DFT results

r2SCAN+rVV10 gives RbNa₂PuBr₆ (R3, rhombohedral) a nearest-neighbour Pu–Br distance of 2.88 Å, a nearest-neighbour Na–Br distance of 2.89 Å and a nearest-neighbour Rb–Br distance of 3.30 Å.
r2SCAN predicts that ScCoNiGa (F-43m) has an imaginary part of the dielectric constant due to interband transitions at 3 eV of 9.6 and an imaginary part of the dielectric constant due to interband transitions at 5 eV of 12.
r2SCAN shifted to the HSE06 gap predicts that Zr₂O(AsO₄)₂ (C2/m, monoclinic) has a static index of refraction (electronic only) of 1.80, a high-frequency relative permittivity of 3.25, an optical constant n at 589 nm of 1.83, an optical birefringence (λ → ∞) of 0.028, a refractive-index anisotropy at 589 nm of 0.029 and an Abbe coefficient of 45.
r2SCAN+rVV10 gives Fr₂O (R3̄m, rhombohedral) a nearest-neighbour Fr–O distance of 2.89 Å.
r2SCAN predicts that Ni₂Rh (Immm, orthorhombic) has an absorption cross section per unit volume of a small sphere in water from 400 to 700 nm of 10 μm²/μm³ and an absorption cross section per unit volume of a small sphere in water from 700 to 1350 nm of 2.8 μm²/μm³.
r2SCAN predicts that PdPtZn₃Sn₂ (P6₃/mmc, hexagonal) has an unscreened Drude plasma energy of 5.87 eV, a minimum unscreened ħω_p over polarizations of 4.84 eV, an energy of the lowest plasmon mode of 13.61 eV, a Q_LSP (−ε′/ε″) at 633 nm of 0.47, a solar absorptance of an opaque sample of 33 % and a T_lum (film thickness 10 nm) of 25 %.
r2SCAN predicts that β-Li₃VO₄ has a mean Bader charge on lithium atoms of 0.90 e, a mean Bader charge on vanadium atoms of 2.26 e and a mean Bader charge on oxygen atoms of -1.24 e.
HSE06 gives Eu₅(BO₃)₃F (Pnma, orthorhombic) a calculated bandgap of 2.25 eV.